First-principles data

the (1 0 0) HfO2 surface in P4_2/nmc (5.3 Å film) was studied in CHGNet 0.3.0 (machine-learned potential), where its specific surface energy equals 1.41 J m⁻². Within PBEsol, the (1 0 0) In2GaN3 surface in Cmc2_1 (5.2 Å film) (remark: doubtful: it includes the strain energy of another functional's geometry) is found to have a specific surface energy of 1.62 J m⁻².